Computed values

Crystal	Space group	System	Functional	Remark	Work function [eV]
Au₃Ni(110)	#123	6.1 Å thick	PBEsol	-	5.4
Ir₂La₅Zn₅(100)	#12	17.2 Å thick	HSE12s	-	2.6
AtCaF	-	sodium incorporated on the calcium sublattice in a sheet, 1 of 8 replaced	HISS	doubtful	6.4
MgTe₅Y₄(100)	#87	9.6 Å thick	PBEsol	-	3.2
C₃Si₄Sn(112̄0)	#160	6.6 Å thick	r2SCAN	-	4.8
Au₂SnSr₃(101)	#123	14.4 Å thick	HSE06	-	3.1
FeGeNb(100)	#62	12.5 Å thick	HSE06	-	4.9
CaScSe₂(112̄0)	#166	7.9 Å thick	r2SCAN	-	2.7
Ta4Mo	I4/m	(100) surface, 10.9 Å film	HSE06	-	4.0
Ag₆Au₅Ga	-	(001) slab, thickness ≈ 12 Å, indexed as {110} in the underlying tetragonal cell, Cd substituted for the outermost Ag	HSEsol	doubtful	4.3
CuGaPt₂Sr(100)	#119	6.3 Å thick	r2SCAN	doubtful	3.7
Ag₃Au₄La₂	-	(001) slab, ≈7-Å-thick layer, indices in the ordered crystal's lattice basis	r2SCAN	doubtful	3.7
Ni₃Si₄Ti₂(110)	#64	7.0 Å thick	r2SCAN	-	4.6
IrRhTa(101̄0)	#194	7.6 Å thick	PBEsol	-	4.0
RhCoZnSn	F-43m	(110) surface, 8.6 Å film	HSE06	doubtful	4.7
MgS₃Y₂(101̄0)	#164	9.8 Å thick	MS0	-	3.7
AsMnMo	-	(110) slab, about 8 Å thick, orientation given in the ordered crystal's axes, with iron in place of the outermost manganese	HSE06	-	4.5
AlV₃(110)	#123	4.3 Å thick	HSE06	-	4.8
GaLa₂Ni₂(010)	#15	8.2 Å thick	r2SCAN	-	3.0
InMgSc₃(001)	#63	4.6 Å thick	r2SCAN	-	3.6
AgCl₃Co	-	neutral silver vacancy defect in a sheet, 20-atom simulation cell	PBEsol	not the ground state; doubtful	6.1
CN₃Nb₂Zr₂(112̄0)	#160	7.9 Å thick	r2SCAN+D3(BJ)-ATM	-	3.2
Zr2VSe6	-	Sb substituting for Se in a sheet, 1 in 24	EV93	doubtful	5.0
Mg₂PdSc(110)	#216	9.4 Å thick	r2SCAN+rVV10	-	3.6